Simulation summary

bare tungsten(110) versus amorphous HfO2, OH coverage 6.7 nm⁻², initial uptake of MoO2Cl2 after the inhibitor 3-hexyne (100 Pa; a layer with a one-molecule gap in each cell wherever it stays), p_precursor = 10 Pa
functional: transition-state theory on optB88-vdW//r2SCAN+rVV10 (no better than guessing on published processes)
remark: r2SCAN+rVV10 missed its lab check on sticking probabilities; first steps on ideal surfaces, not a film's selectivity; one patch of a glass that a learned potential made; this approach missed its lab check on selectivity; uptake on W(110) may be too high
log10 of the uptake selectivity for W(110) over HfO2 (ratio of rates) at 250 °C: 0.0
log10 of the uptake selectivity for W(110) over HfO2 (ratio of rates) at 400 °C: 0.0
log10 of the uptake selectivity for W(110) over HfO2 (ratio of rates) at 550 °C: 0.1